DFT results

Compound  Space group  Method  Mean electron effective mass [m_e]
C5H12F5N2P  #9  r2SCAN+rVV10  5.60
CaEuNBr  #160  DFT (r2SCAN)  0.76